Formula & Space group & Theory & Remark & K/G & P-wave velocity V$_P$ [km/s] & S-wave velocity V$_S$ [km/s] & Average acoustic velocity [km/s] & Θ$_D$ [K] & Minimum lattice thermal conductivity κ$_{min}$ [W m-1 K-1] \\
\hline
Hf$_2$Pd$_2$InBi & I$\bar{4}$2d, tetragonal & r2SCAN & - & 2.26 & 4.14 & 2.19 & 2.45 & 261 & 0.61 \\
La2Pd3Si & Pmm2 & r2SCAN & metallic, and in good metals electrons carry most of the heat & 4.39 & 3.87 & 1.62 & 1.83 & 193 & 0.50 \\
CaMnAs$_2$O$_7$ & P2$_1$/c, monoclinic & r2SCAN+U & - & 2.25 & 5.36 & 2.83 & 3.16 & 392 & 1.1 \\
Sr(BF4)2 & C2/m & r2SCAN & - & 3.10 & 4.13 & 1.96 & 2.21 & 288 & 0.86 \\